{"formula": "β-silicon nitride", "sg": "P6_3/m", "case": "O at an interstitial site, total spin moment of 1 μB in the +1 charge state and 0 μB in the 0 charge state, with a metastable structure in the 0 charge state", "xc": "r²SCAN", "ΔQ (+1/0) [amu^½ Å]": 1.20, "largest shift in atomic position between the relaxed +1 and 0 charge states [angstrom]": 0.14}
{"formula": "monoclinic hafnia", "sg": "P2_1/c", "case": "Si at the Hf position, total spin moment of 1 μB in the -1 charge state and 0 μB in the -2 charge state", "xc": "DD-r2SCAN", "ΔQ (-1/-2) [amu^½ Å]": 1.97, "largest shift in atomic position between the relaxed -1 and -2 charge states [angstrom]": 0.13}
{"formula": "4H-silicon carbide", "sg": "P6_3mc", "case": "Ag at an interstitial site, total spin moment of 1 μB in the 0 charge state and 0 μB in the -1 charge state, with a metastable structure in the 0 charge state", "xc": "DD-r2SCAN", "remark": "one charge is never the lowest (negative U)", "ΔQ (0/-1) [amu^½ Å]": 1.00, "largest shift in atomic position between the relaxed 0 and -1 charge states [angstrom]": 0.09}
{"formula": "silicon", "case": "Re at an interstitial site, total spin moment of 1 μB in the 0 charge state and 2 μB in the -1 charge state", "xc": "DD-r2SCAN", "remark": "the spin is unsure", "ΔQ (0/-1) [amu^½ Å]": 0.45, "largest shift in atomic position between the relaxed 0 and -1 charge states [angstrom]": 0.02}